DFT results

According to r²SCAN, the (100) surface of H2MnOCl2 in Pnma (8.9 Å film) has a CBM depth below vacuum of 3.03 eV. According to GGA-PBEsol, TiWP2 in P-3m1 has a minimum optical phonon frequency ω_min at the Γ point (imaginary modes negative) of 205.5 cm⁻¹. According to LDA, Zn_Fe in cubic perovskite strontium ferrate(IV) in Pm-3m (1 in every 8 substituted) has a near-Fermi-level density of states (DOS, window half-width ≈ 0.4 eV) of 0.264 states/eV per atom, a near-E_F spin polarization of -28.89 %, a total magnetization of the cell of 22.67 μ_B and a maximum spin magnetic moment on a single atom of 2.575 μ_B. At the r²SCAN level, a (100)-oriented TaPd surface in P4/nmm (4.9 Å thick film) shows a near-Fermi-level density of states (DOS, window half-width ≈ 0.2 eV) of 0.883 states/eV per atom.